GGA-PBEsol run on CaMg4Zn (space group Pmma), (101) surface finished: work function = 3.2 eV